First-principles data

* Hf2NbSb (P4/mmm): hybrid DFT (HSE06) formation energy -0.41 eV per atom
* MoGeSi (P4/mmm): DFT-PBEsol formation energy -0.40 eV per atom